Calculated properties

When conduction-band electrons in L12 scandium trialuminide is calculated with HSE06 with spin–orbit coupling, the Seebeck coefficient at 300 K and a carrier concentration of 1e+18 cm⁻³ is 1 μV K⁻¹, the Seebeck coefficient at 300 K and a carrier concentration of 1e+19 cm⁻³ is 1 μV K⁻¹, the Seebeck coefficient at 300 K and a carrier concentration of 1e+20 cm⁻³ is 1 μV K⁻¹ and the Seebeck coefficient at 300 K and a carrier concentration of 1e+21 cm⁻³ is 1 μV K⁻¹.

When tetragonal YZr2N3 (yttrium zirconium nitride) in I4/mmm is calculated with r2SCAN, the energy below which phonons contribute half of the electrical resistivity at 77 K is 18 meV.

We ran r2SCAN on Ba3TiSn2O9 in P-3m1 and found that its rms displacement of O along c at 298 K is 0.081 Å and its rms displacement of O perpendicular to c at 298 K is 0.081 Å.

We ran r²SCAN+rVV10 and r²SCAN on cubic Al4SbAs3 in P-43m and found that its electron Fröhlich coupling constant is 0.155, its polaron binding energy for electrons is 7.3 meV, its m*_pol (electron) is 0.22 mₑ, its dimensionless Fröhlich hole–phonon coupling constant is 0.245, its Eb (hole polaron) is 12 meV and its polaron mass for holes is 0.52 mₑ.

We ran r2SCAN on tetragonal LaRu2Si2 (lanthanum ruthenium silicide) in I4/mmm and found that its percent change in lattice parameter a per 1% change in volume is 0.20 and its per cent change in c-axis length for a unit-cell volume change of 1 per cent is 0.59.

When tetragonal Mn3Sr4O8Cl2 in I4/mmm (absolute temperature 600 K) is calculated with r²SCAN+U+rVV10, the phonon frequency below which 50% of the heat is carried for a grain size of 100 nm is 99 1/cm and the phonon frequency below which 90% of the heat is carried for a grain size of 100 nm is 338 1/cm.

When trigonal YbZn2P2 (ytterbium zinc phosphide) in P-3m1 is calculated with r2SCAN, the root-mean-square displacement of Yb along one axis at 298 K is 0.084 Å, the root-mean-square displacement of Zn along one axis at 298 K is 0.096 Å and the root-mean-square displacement of P along one axis at 298 K is 0.080 Å.

When electrons in K2O2 in Cmce is calculated with HSE06 with spin–orbit coupling, the Seebeck coefficient at 300 K and a carrier concentration of 1e+18 cm⁻³ is -574 μV K⁻¹, the Seebeck coefficient at 300 K and a carrier concentration of 1e+19 cm⁻³ is -377 μV K⁻¹, the Seebeck coefficient at 300 K and a carrier concentration of 1e+20 cm⁻³ is -190 μV K⁻¹ and the Seebeck coefficient at 300 K and a carrier concentration of 1e+21 cm⁻³ is -51 μV K⁻¹.

When rhombohedral Rb2CdSe2O6 in R-3m is calculated with r2SCAN, the average self-force constant of Rb is 39 N/m, the average self-force constant of Cd is 125 N/m, the average self-force constant of Se is 578 N/m and the average self-force constant of O is 209 N/m.

We ran r2SCAN on tetragonal Al2BiSb (aluminum bismuth antimonide) in I-42d (remark: signs depend on the cell's orientation) and found that its SHG coefficient d14 is -105 pm/V.

We ran r2SCAN on Na2Ga2GeS6 in Fdd2 and found that its elastic modulus c11 is 64.5 GPa, its elastic modulus c12 is 20.0 GPa, its elastic modulus c13 is 28.6 GPa, its elastic modulus c22 is 51.7 GPa, its elastic modulus c23 is 13.8 GPa and its elastic modulus c33 is 34.2 GPa.

When rhombohedral FeCo2GeO6 in R3 is calculated with r²SCAN+U, the cv at 298 K is 0.528 kJ/(kg K).

We ran r2SCAN on calcium metagermanate wollastonite in P-1 and found that its root-mean-square displacement of oxygen atoms along a at 298 K is 0.110 Å, its root-mean-square displacement of oxygen atoms along b at 298 K is 0.102 Å and its rms displacement of O along c at 298 K is 0.102 Å.

We ran r²SCAN with spin–orbit coupling on holes in the valence band of orthorhombic Bi3ScO7 (bismuth scandium oxide) in C222_1 (remark: The undoped crystal's own electrons and holes change the coefficient by 10 μV/K or more up to 10²⁰ per cm³ at 300 K, up to 10²¹ at 600 K and up to 10²¹ at 900 K, and the second set's often at heavier doping and lower temperature too. Those values, of which some even have their sign reversed, hang on the overlap, and on giving electrons and holes the same relaxation time. r2SCAN can close a real gap. HSE06 gives these bands a gap of 0.12 eV) and found that its (S²σ/τ)_max at T = 300 K is 13 ×10¹⁰ W/(m K² s), its (S²σ/τ)_max at T = 600 K is 15 ×10¹⁰ W/(m K² s) and its (S²σ/τ)_max at T = 900 K is 7.2 ×10¹⁰ W/(m K² s).

When ErAgTe2 in P-421m is calculated with r²SCAN and r²SCAN+rVV10, the maximum Pockels coefficient r_max is 1.17 pm/V, the max. electro-optic FOM (n³r) is 35.5 pm/V and the largest n³r divided by the dielectric constant along the field is 1.97 pm/V.

We ran r2SCAN on BeAl2S4 in I-42m and found that its highest phonon frequency ω_max is 586 1/cm, its maximum ωLO(Γ) is 586 1/cm, its average phonon frequency ⟨ω⟩ is 319 1/cm, its θD (from mean phonon frequency) is 611 K, its largest phonon DOS gap is 38 1/cm and its zero-point energy (ZPE) is 59.2 meV atom⁻¹.